DFT results

formula & system & method & remark & result \\
\hline
interstitial H in amorphous In-Ga-Zn oxide (In:Ga:Zn = 3:1:1) & 168-atom sample no. 7 & HSE06 (relaxed in HSE06) + transition-state theory with r2SCAN prefactors & a learned potential made the glass; the activation energy is too high, to judge by measurements & log10 of the defect's diffusivity in cm²/s (charge +1, at 100 °C) -17.3; log10 of the defect's diffusivity in cm²/s (charge +1, at 200 °C) -13.8; log10 of the defect's diffusivity in cm²/s (charge +1, at 300 °C) -11.6 \\
unsupported 8-cation-layer Hf₀.₅Zr₀.₅O₂ (011) slab cleaved from the antipolar Pbca phase & Miller indices referred to a 10.0 × 5.2 × 5.1 Å cell, alternating Hf and Zr planes, 3 H₂O adsorbed per 73 Å² cell on each surface & PBEsol on r2SCAN+rVV10 geometries & not checked against measurements & energy relative to the bulk monoclinic (P21/c) phase and free H2O at 0 K 181.0 meV per cation; energy of the crystal that it was cut from relative to the bulk monoclinic (P21/c) phase 40.9 meV per cation \\
near-interface oxygen vacancy in a-ZrO₂/a-Al₂O₃ & 0.6 Å into the amorphous ZrO2 from interface 1, total charge +2, reaction: H in the O vacancy + H on a nearby anion → the vacancy + H2 & HSE06 hybrid DFT & one path at one site in one model; the reactants have a lower arrangement; not checked against measurements & forward barrier 0.09 eV \\
amorphous InGaZnO_x (In/Ga/Zn molar ratio 1/4/1) & Ga atom (bonded to 4 O; 3.32 Å from the defect) at an O vacancy (charge 0; the missing O was bonded to 1 In, 1 Ga and 1 Zn; nearest metals Ga at 1.5 Å, In at 1.6 Å, Zn at 2.2 Å, Ga at 3.3 Å and Ga at 3.6 Å) & LAK on r2SCAN geometries & such values missed their lab check; a learned potential made the glass & quadrupole coupling C_Q of ⁷¹Ga 19.3 MHz \\
monoclinic hafnia & S incorporated on the O sublattice complexed with a vacancy on the O sublattice, O sites with 3 Hf ligands, mean bond length 2.08 Å, and 3 Hf ligands, mean bond length 2.08 Å, net spin moment 1 μB when the charge is +3 and 0 μB when it is +2, metastable geometry at charge +3 & HSE06 hybrid DFT & it has rearranged away from the named sites; one charge is never the lowest (negative U); such energies were too low in their lab check & vertical emission energy if radiative (electron capture at charge +3) 3.74 eV \\
single cobalt adatom at a close-packed step of Rh(100) & - & DFT (PBEsol) & - & distance to the nearest Rh atom (at the step's foot) 2.41 Å; Bader charge (at the step's foot) 0.32 e; magnitude of its Hirshfeld spin moment (at the step's foot) 2.06 μB \\
SiH₃Cl adsorbed at 9.6 CO nm⁻² precoverage on the Si-terminated tetragonal WSi₂(112) surface & 1.24 nm² surface supercell & rev-vdW-DF2 & this method missed its lab check on clean surfaces; the surface itself rearranges; the layer rearranges into a lower form than its reference; an adsorbed state may be short-lived; the layer has a lower arrangement that the search missed; the search may have missed a lower arrangement of the layer; may include a further rebuilding of the surface; the layer is metastable & adsorption energy (negative if bound) -0.36 eV; change in adsorption energy from the clean surface (positive if weaker) -0.02 eV \\
AlN(0001) with 0.75 F per top-layer Al atom & surface Al atom (bonded to 3 N, and to C of the adsorbate; 1.7 Å below the adsorbate-free surface's top heavy atom; Al-N 1.88 Å, Al-adsorbate C 2.13 Å) beside intact adsorbed GaMe3, adsorbate coverage of 1.00 per nm² & r2SCAN ΔSCF on r2SCAN+rVV10 geometries & its lab check passed, but had no case like this; the slab has an unscreened polarization field; the slab's own field lowers the top's lines by roughly 0.55 eV against the substrate's; its calibration, in a metal, may not carry over; at best metastable, as a reacted form is lower; a bond of the surface opens & core-level Al 2p3/2 binding energy (from the vacuum level of the adsorbate-free surface, calibrated to one measured line) 80.40 eV \\